Simulation summary

Q: What does DLPNO-CCSD(T)/CBS//B3LYP-D4 plus ωB97M-V/SMD solvation give for HF2⁻/NH4⁺ etching of the Si-H bond of SiF3-H in water (associative reaction path, 1 M etchant as a preformed complex, 3 added explicit waters) (remark: this method missed its lab check)?
A: The ΔG for forming the fourth intermediate, an adduct, from the isolated reactants at 25 °C is 0.4 kJ/mol, the Gibbs energy of the fifth transition state relative to the separated reactants (Si-H breaks and H transfer, 25 °C) is 11.7 kJ/mol and the Gibbs free energy change from the separated reactants to the product complex at 25 °C is -124.4 kJ/mol.

Q: What does rev-vdW-DF2//r2SCAN+rVV10 give for the reaction SiH2I2(g) → SiH2I* + I* (dissociative adsorption; SiH2I goes to the Ge rest atom and I to the Ge adatom) at an adatom and the nearest rest atom (bare Ge and bare Ge) on clean Ge(111) 2×2 surface with Ge adatoms (surface supercell of 1.66 nm²) (remark: r2SCAN+rVV10 missed its lab check on barriers)?
A: The forward reaction barrier from the adsorbed state is 0.20 eV, the saddle-point energy relative to the separated reactants is -0.32 eV, the reverse barrier height E_b,rev is 1.03 eV and the overall energy barrier (largest rise from any state to a later one) is 0.20 eV.

Task: estimate the RPBE//r2SCAN+rVV10 result for the etch reaction ZrF4(s) + 2 CH3CN(g) → ZrF4(CH3CN)2(g) of bulk solid phase of ZrF4 (C2/c) (remark: only r2SCAN+rVV10 has a lab check's verdict).
Answer: net reaction energy per atom removed -0.25 eV

Task: estimate the HSE06 on r2SCAN geometries result for an In atom (bonded to 6 O; 3.46 Å from the defect) at interstitial H (charge -1; as H on metal; nearest metals In at 1.7 Å, In at 2.0 Å, In at 3.0 Å, In at 3.3 Å and In at 3.4 Å) in amorphous ternary oxide containing indium and gallium in a mole ratio of 3 to 1 (remark: such values missed their lab check, which had only other elements; a learned potential made the glass; usually not the lowest form at this charge).
Answer: ¹¹⁵In nuclear quadrupole coupling constant (C_Q) 238 MHz

Task: estimate the r2SCAN+rVV10//rev-vdW-DF2 result for CH3CHI adsorbed on Ir(111) already carrying 2.9 CH2CHCH2 adsorbates per square nanometre (A = 1.03 nm²) (remark: the same calculation in rev-vdW-DF2 missed its lab check on clean surfaces).
Answer: ΔE_form with CH4, HI and H2 gases as the energy reference 0.76 eV

Task: estimate the DFT (r2SCAN) result for an O atom (bonded to 4 In; 2.66 Å from the defect) at an O vacancy holding one H (charge +1; as H on metal; the missing O was bonded to 3 In; nearest metals In at 2.1 Å, In at 2.2 Å, In at 2.5 Å, Zn at 3.1 Å and Zn at 3.1 Å) in amorphous ternary oxide containing indium and zinc in a mole ratio of 2 to 1 (remark: not checked against measurements; a learned potential made the glass; without the cell's charged background, about 0.2 eV higher per unit of positive charge; with the core hole its sign may differ).
Answer: initial-state O 1s core-level binding energy shift relative to the O average in the defect-free film 0.18 eV and initial-state oxygen 1s core-electron binding energy minus that of the same atom without the defect 0.26 eV

Q: What does hybrid DFT (HSE06) give for Pb on Zn's site in MgZnO2 (Pmc21) (an ordered alloy)?
A: The E_ZPL (hole capture, initial charge 0) is 2.09 eV, the relaxation energy for hole capture in charge state 0 is 0.86 eV, the mean phonon energy ħω for hole capture at q = 0 is 57 meV, the Huang–Rhys factor (lower bound) for hole capture in the 0 charge state is 15.3, the classical barrier for nonradiative hole capture in charge state 0 is 0.44 eV and the emission peak energy for radiative hole capture in charge state 0 is 1.23 eV.

Task: estimate the r2SCAN + T-matrix and Boltzmann transport result for Ge replacing Zn (Ge_Zn) in zinc-blende ZnSe (q = +2, without phonon-carrier scattering) (remark: this method missed its lab check on dopants that give free carriers; the defect's scattering is probably a little low; the change in the bonds probably reaches beyond the atoms calculated).
Answer: defect density required to reduce the lattice thermal conductivity by 10% at 300 K 4e+19 cm⁻³ and defect density required to reduce the lattice thermal conductivity by 50% at 300 K 7.6e+20 cm⁻³